Calculated properties

PBEsol gives the band of the antisymmetric W-F stretch of F bonded to Ru and W (one mode per cell) at the reacting site before the step WF4* → WF3* + F* (earlier: WF6 dissociates at its bond to F, then the fragment gives F to the face) on clean Ru(0001) (in-plane cell area of 1.0 nm²) (remark: such values missed their lab check in r2SCAN+rVV10) a harmonic normal-mode frequency of 505 cm⁻¹.
ωB97M-V//ωB97X-D3(BJ) gives the product complex of the gas-phase silylation InF3 + SiH2Cl2 → In(SiHCl2)F2 + HF (singlet) (remark: not checked against measurements) an enthalpy relative to the separated reactants at 298 K of -62.4 kJ/mol.
harmonic transition-state theory on rev-vdW-DF2 predicts that the reaction MoCl5* → MoCl4* + Cl* on Mo(321) precovered with 10.8 NH per nm² (1.11 nm² cell) (remark: this method missed its lab check on clean surfaces' barriers; the layer rearranges into a higher form than its reference, and a lower one may exist; the saddle has no imaginary mode on a rigid slab; may be too fast, as any rise to the separated fragments isn't counted) has a log10(kf/s⁻¹) at 200 °C of 10.5, a log10(kf/s⁻¹) at 300 °C of 10.9 and a log10(kf/s⁻¹) at 400 °C of 11.1.
HSE06 on r2SCAN geometries gives a Ga atom (bonded to 5 O; to 4 O without the defect; 3.84 Å from the defect) at an O vacancy (charge +2; the missing O was bonded to 3 Ga; nearest metals Ga at 1.8 Å, Ga at 1.9 Å, Ga at 2.6 Å, Ga at 3.2 Å and Ga at 3.3 Å) in amorphous gallium zinc oxide with an atomic Ga:Zn ratio of 5:1 (remark: such values missed their lab check; a learned potential made the glass; includes a lasting rearrangement of the glass) a quadrupole interaction constant C_Q of the ⁷¹Ga nucleus of 29.0 MHz.
PBEsol predicts that Ta randomly substituted for Ti in TiN (Fm-3m, cubic) (6% of Ti sites, equivalent to 2.9 per 100 total lattice sites) has an atomic RMSD from ideal lattice sites of 0.02 Å and an ε_max, largest principal strain against the volume-matched perfect crystal, in any cell, ±2 pp of 0.1 %.
r²SCAN predicts that an O vacancy in the interfacial region of orthorhombic HfO2(100) on amorphous SiO2 (1.8 Å into the orthorhombic HfO2 from interface 1, total charge 0, reaction: the O vacancy + H2 → 2 H on its cations) (remark: one path at one site in one model; an end point may not be fully relaxed; more than one step, with one saddle converged; not checked against measurements) has a forward reaction barrier of 0.36 eV.
rev-vdW-DF2 gives the reaction Cu(CH3C(O)CHC(CH2)O)(acac)* → Cu(acac)* + CH3C(O)CHC(CH2)O* on Al/Cu-terminated η2-CuAl(001) (axes b < c < a) (acac: acetylacetonate) (remark: this method missed its lab check) an ETS − EIS, with the adsorbed reactant as initial state of 1.26 eV.
rev-vdW-DF2 gives an isolated Mg adatom on fully H-terminated diamond(111), one H per top C atom (remark: the same calculation in r2SCAN+rVV10 missed its lab check on metal adatoms) an adatom adsorption energy, E_ads = E(slab+atom) − E(slab) − E(atom) of -0.145 eV.